Computed values

* the reaction Mo(Cp)* + H* → Mo* + CpH* on Si-terminated tetragonal MoSi2(112): harmonic transition-state theory on optB88-vdW//rev-vdW-DF2 (remark: the same calculation in rev-vdW-DF2 missed its lab check on barriers; the saddle is only one stage's, and another may be higher; a much lower path may exist; DFT didn't follow the whole path) log10 of the site-normalized forward rate constant in s⁻¹ at unit coverages, 200 °C -17.2, log10 of the site-normalized forward rate constant in s⁻¹ at unit coverages, 300 °C -12.0, log10 of the site-normalized forward rate constant in s⁻¹ at unit coverages, 400 °C -8.3, log10 kb (s⁻¹ per site, unit coverages) at 300 °C 6.7
* cleavage of CH₂CCH* into CH₂* and CHC* on MnP-type RhSi(011) terminated by Si (axis convention b < a < c): harmonic transition-state theory on RPBE//rev-vdW-DF2 log10 of the forward rate coefficient in s⁻¹ at 200 °C -2.0, log10 of the forward rate coefficient in s⁻¹ at 300 °C 0.7, log10 of the forward rate coefficient in s⁻¹ at 400 °C 2.6, log10 kb (s⁻¹ per site, unit coverages) at 300 °C 5.7
* MoH(a) → Mo(a) + H(a) dissociation step on the Mo(321) facet: harmonic transition-state theory on rev-vdW-DF2 (remark: this method missed its lab check on barriers) log10 of the forward rate coefficient in s⁻¹ at 200 °C 11.8, log10 of the forward rate coefficient in s⁻¹ at 300 °C 12.0, log10 of the forward rate coefficient in s⁻¹ at 400 °C 12.2, log10 kb (s⁻¹ per site, unit coverages) at 300 °C 11.3
* the reaction PF2* → PF* + F* on Si-terminated CoSi2(111): harmonic transition-state theory on optB88-vdW//rev-vdW-DF2 (remark: the same calculation in rev-vdW-DF2 missed its lab check on barriers) log10 of the forward rate coefficient in s⁻¹ at 200 °C 7.9, log10 of the forward rate coefficient in s⁻¹ at 300 °C 8.9, log10 of the forward rate coefficient in s⁻¹ at 400 °C 9.5, log10 kb (s⁻¹ per site, unit coverages) at 300 °C 1.9
* reaction Mo((CH3)3CN)2(HN(CH3)2)(N(CH3)2)(NH)* → Mo((CH3)3CN)2(N(CH3)2)(NH)* + HN(CH3)2* on Mo/N-terminated β-Mo2N(001): harmonic transition-state theory on optB88-vdW//rev-vdW-DF2 (remark: the same calculation in rev-vdW-DF2 missed its lab check on barriers) log10 of the forward rate coefficient in s⁻¹ at 200 °C 12.5, log10 of the forward rate coefficient in s⁻¹ at 300 °C 12.7, log10 of the forward rate coefficient in s⁻¹ at 400 °C 12.8
* the reaction RuH2* → RuH* + H* on Al-terminated RuAl(100): harmonic transition-state theory on r²SCAN+rVV10//rev-vdW-DF2 (remark: the same calculation in rev-vdW-DF2 missed its lab check on barriers) log10 of the forward rate coefficient in s⁻¹ at 200 °C 2.7, log10 of the forward rate coefficient in s⁻¹ at 300 °C 4.7, log10 of the forward rate coefficient in s⁻¹ at 400 °C 6.1, log10 kb (s⁻¹ per site, unit coverages) at 300 °C 12.5
* reaction RhCp(CO)2* + O* → RhCp(CO)* + CO2* on Rh(111) precovered with 5.1 O per nm², 1.57 nm² surface supercell: harmonic transition-state theory on rev-vdW-DF2 (remark: this method missed its lab check on clean surfaces' barriers; the barrier may be too high, as the path starts above the reactants' lowest state; may be too fast, as any rise to the separated fragments isn't counted) log10 of the site-normalized forward rate constant in s⁻¹ at unit coverages, 200 °C -1.6, log10 of the site-normalized forward rate constant in s⁻¹ at unit coverages, 300 °C 1.0, log10 of the site-normalized forward rate constant in s⁻¹ at unit coverages, 400 °C 2.8
* reaction Ru(CH2CHCH2)2(cod)* → Ru(CH2CHCH2)(CH2CCH2)(cod)* + H* on Ru(0001), cod: 1,5-cyclooctadiene: harmonic transition-state theory on r²SCAN+rVV10//rev-vdW-DF2 (remark: the same calculation in rev-vdW-DF2 missed its lab check on barriers; it probably has a faster way to split) log10 of the forward rate coefficient in s⁻¹ at 200 °C 12.2, log10 of the forward rate coefficient in s⁻¹ at 300 °C 12.4, log10 of the forward rate coefficient in s⁻¹ at 400 °C 12.5, log10 of the reaction probability per gas-surface collision at 300 °C 0.0